First-principles data

When AlTi7N8 [Fm-3m] is calculated with PBEsol, the compression modulus is 296 GPa.

When LaMoO4 [P21/c] is calculated with DD-r2SCANH with spin-orbit coupling, the offset of the lowest direct gap above the band gap computed with DD-r²SCANH is 0.06 eV.

When Sb on Si's site in Zn2SiO4 [I-42d] is calculated with the study of a defect (r2SCAN, against HSE06's band edges), the defect formation energy at mid-gap under the most favorable growth conditions is 0.96 eV.

We ran r2SCAN on HfTi3CN3 [Pm-3m] and found that its calculated band gap Eg is 0.0 eV.

We ran r2SCAN on Gd3Ga2 [P4/mbm] and found that its compression modulus is 60 GPa.

When MgBeSi2P4 [I-4] is calculated with DD-r2SCANH, the calculated band gap Eg is 2.1 eV.

When the CsAg2In(100) surface [Pmmn] (slab: large) is calculated with r2SCAN, the energy of hydrogen adsorption with the regularized-restored SCAN (r²SCAN) functional is -0.211 eV.

When YZr4N4 [I4/m] is calculated with r2SCAN, the cell volume per atom is 14 Å³ per atom.